Task: estimate the PBEsol result for MgCdZnSe3 (P1, No. 1).
Answer: shear modulus (Hill average) 18.53 GPa, Young's modulus (Hill average) 49.88 GPa, highest zone-centre vibration of the computed cell 288.1 cm⁻¹, energy of mixing from Mg2ZnSe3 and Cd2ZnSe3 in the Cc structure 0.249 meV/atom, Poisson's ratio (Hill average) 0.346 and longitudinal speed of sound in a polycrystal 4.059 km/s

Task: estimate the PET-OMAD-S (machine-learned potential) result for In2SeS (P2/m, No. 10) (remark: doubtful: it relaxed to a cell whose proportions differ from the given one's by over 8%).
Answer: shear modulus (Hill average) 17.91 GPa, Young's modulus (Hill average) 44.84 GPa, Poisson's ratio (Hill average) 0.252, longitudinal speed of sound in a polycrystal 3.049 km/s, transverse speed of sound in a polycrystal 1.756 km/s and elastic Debye temperature 200.3 K

Q: What does PET-MAD-S 1.6 (machine-learned potential) give for NaLiCdSiS2Se2 (P1, No. 1)?
A: The shear modulus (Hill average) is 12.85 GPa, the Young's modulus (Hill average) is 34.53 GPa, the Poisson's ratio (Hill average) is 0.343, the longitudinal speed of sound in a polycrystal is 3.976 km/s, the transverse speed of sound in a polycrystal is 1.942 km/s and the elastic Debye temperature is 225.5 K.

Q: What does MACE-MPA-0 (machine-learned potential) give for MgZrMn4 (F-43m, No. 216)?
A: The shear modulus (Hill average) is 56.86 GPa, the Young's modulus (Hill average) is 150.3 GPa, the elastic constant C11 is 213.0 GPa, the elastic constant C12 is 104.6 GPa, the elastic constant C44 is 58.69 GPa and the Poisson's ratio (Hill average) is 0.322.

Q: What does vdW-DF2 give for PbSi7C8 (F-43m, No. 216)?
A: The shear modulus (Hill average) is 150.1 GPa, the Young's modulus (Hill average) is 346.3 GPa, the elastic constant C11 is 319.6 GPa, the elastic constant C12 is 90.49 GPa and the elastic constant C44 is 179.8 GPa.

Task: estimate the SevenNet-l3i5 (machine-learned potential) result for TlAsF4 (C2).
Answer: shear modulus (Hill average) 5.14 GPa, Young's modulus (Hill average) 12.93 GPa, Poisson's ratio (Hill average) 0.257, longitudinal speed of sound in a polycrystal 1.832 km/s, transverse speed of sound in a polycrystal 1.048 km/s and elastic Debye temperature 125.7 K

Q: What does PET-MAD-S 1.6 (machine-learned potential) give for RuCuSn (P4/nmm)?
A: The shear modulus (Hill average) is 53.15 GPa, the Young's modulus (Hill average) is 142.0 GPa, the elastic constant C11 is 179.9 GPa, the elastic constant C12 is 117.5 GPa, the elastic constant C13 is 126.4 GPa and the elastic constant C33 is 205.6 GPa.

Q: What does PET-OMat-S (machine-learned potential) give for Sn4PbSeTe4 (Cm)?
A: The shear modulus (Hill average) is 14.06 GPa, the Young's modulus (Hill average) is 36.14 GPa, the highest zone-centre vibration of the computed cell is 123.0 cm⁻¹, the energy of mixing from Pb5SeTe4 and Sn5SeTe4 in the C2/m structure is -1.101 meV/atom, the Poisson's ratio (Hill average) is 0.285 and the longitudinal speed of sound in a polycrystal is 2.691 km/s.